First-principles data

formula	symmetry	system	method	result
dititanium nitride	Fddd	-	AM05	density of states within about 0.4 eV of the Fermi level 0.453 states/eV per atom
ordered W0.5Mo0.5S1.5Se0.5	P3m1	Bi dopant on a W site (BiW), 1 in 4	MACE-MPA-0+D3(BJ) (machine-learned potential)	substitution energy 5.32 eV
NbWS4	Cm	-	PBE+D3(BJ)	mean spacing of the layers 5.883 Å
(010) ordered TaMoAs0.5P1.5 surface	Cm	8.3 Å film	r2SCAN+SOC	density of states within about 0.2 eV of the Fermi level 0.547 states/eV per atom